Compound; Space group; Method; Result
calcium osmium bismuth oxide (Ca2OsBiO6); R-3, rhombohedral; r²SCAN; electron band mass 0.43 m_e
titanium ruthenium oxide (TiRuO3); R-3m, rhombohedral; PBEsol+U; net spin moment 0.00 μB/atom